First-principles data

Calculations on a neutral Co-site vacancy in a sheet of CoTeMoO6 (36-atom cell) with DFT-r2SCAN (remark: not the ground state) yield a net spin moment of the cell of 11 μB and a largest spin moment on one atom of 2.951 μB.
With TASK, we obtain for a neutral Cd vacancy (next to 4 Te) in MgCd4Se2Te3 (space group Cm) (30-atom cell) (remark: doubtful: the moment doesn't fit the electron count, so bands are partly filled on this k-mesh) a net spin moment of the cell of 0.759 μB and a largest spin moment on one atom of 0.109 μB.
Calculations on a neutral Cu antisite on the Ni site (site 1 of 3) in CoNi3Cu2Al6 (space group Amm2, No. 38) (24-atom cell) with DFT-r2SCAN (remark: doubtful) yield a net spin moment of the cell of 1.603 μB and a largest spin moment on one atom of 0.931 μB.
Calculations on a neutral Zn-site vacancy in MgCd2ZnSe4 (space group P-42m, No. 111) (32-atom cell) with DFT-r2SCAN (remark: doubtful: the moment doesn't fit the electron count, so bands are partly filled on this k-mesh) yield a net spin moment of the cell of 0.889 μB and a largest spin moment on one atom of 0.114 μB.
Calculations on a neutral In vacancy (site 2 of 2) in In2Al5P4As3 (space group R3m) (42-atom cell) with DFT-PBEsol (remark: doubtful) yield a net spin moment of the cell of 0.250 μB and a largest spin moment on one atom of 0.086 μB.
Calculations on Ga replacing Ge (site 7 of 9) in Sn2Ge9Si (space group P3m1, No. 156) (1 in 36) with r2SCAN+rVV10 (remark: doubtful) yield a net spin moment of the cell of 0.000 μB and a largest spin moment on one atom of 0.000 μB.
With rMS-RPBEl, we obtain for a neutral In-site vacancy (site 3 of 5) in In5GaP5As (space group Pmm2, No. 25) (24-atom cell) a net spin moment of the cell of 1.073 μB and a largest spin moment on one atom of 0.124 μB.
With DFT-HSE06, we obtain for Ag replacing Co in Ba2UCoO6 (space group Fm-3m, No. 225) (1 in 4) a net spin moment of the cell of 2 μB and a largest spin moment on one atom of 0.736 μB.